First-principles data

monoclinic TaSc₂LiO₆ [P2₁/c] by DD-r2SCANH => calculated min. direct gap 6.609 eV
orthorhombic Zn₂Mg₂S₃Te [Amm2], P = 2 GPa by HSE => calculated min. direct gap 2.044 eV
monoclinic RbK₃Ge₂As₄ [Cm] by MS0 => calculated min. direct gap 1.477 eV
rhombohedral ZrCaN₂ [R3̄m], +1% equibiaxial strain in (0001) by HSEsol => calculated min. direct gap 2.091 eV
tetragonal sodium hydrosulfide (NaHS) [I4/m], -2.4% equibiaxial strain in (001) by GW (G0W0@r2SCAN) => calculated min. direct gap 5.021 eV
monoclinic Sn₂PbMgTe₄ [P2/m], +4.5% equibiaxial strain in (001) by r²SCAN (remark: doubtful: the gap is so narrow that the bands may be crossed or inverted) => calculated min. direct gap 0.539 eV
trigonal SnSi₃ [P3m1], under biaxial strain of +1.5% in the (0001) plane, other dimensions fixed by r²SCAN => calculated min. direct gap 0.212 eV
half-Heusler NbFeBi [F-43m] by HSE => calculated min. direct gap 2.341 eV
monoclinic Ag₂ScYSr₂Se₆ [Cm] by HSE => calculated min. direct gap 1.405 eV
tetragonal In₅PSb₄ [I4̄] by HSE => calculated min. direct gap 0.412 eV
orthorhombic zinc orthostannate (Zn₂SnO₄) [Imma] by r2SCANh => calculated min. direct gap 1.513 eV
tetragonal Ga₂SiSe [I4̄2d], -0.5% equibiaxial strain in (100) by r2SCAN0 => calculated min. direct gap 2.744 eV
monoclinic In₂Ba₃As₄ [C2/m] by SOGGA11-X => calculated min. direct gap 2.051 eV
Sc2AlN3 [C2/m], on the lattice of Sc2GaN3 by r²SCAN => calculated min. direct gap 1.748 eV
rhombohedral aluminum monoxycarbide (Al₂CO) [R3̄m], +0.75% equibiaxial strain in (101̄0) by HSE => calculated min. direct gap 1.647 eV
Pb3Sn2Se2Te3 [Imm2] by TPSSh => calculated min. direct gap 0.458 eV